orthorhombic BeBrCl [Pbam], uniaxial strain ε = -1% along [001]
functional: PBE+D3(BJ)
electron effective mass: 0.60 mₑ

orthorhombic TiMoH [Amm2], (001) biaxial strain, ε = -1.6%
functional: DFT-r2SCAN
theoretical VBM–CBM gap: 0.00 eV

cubic LaAlO$_3$ [Pm-3m], (001) biaxial strain, ε = +0.8%
functional: DFT-PBEsol
remark: without LO-TO splitting
top zone-centre optical mode: 697 1/cm

Al2NP [R-3m]
functional: PBE+D3(BJ)
atomic volume: 11.7 Å^3/atom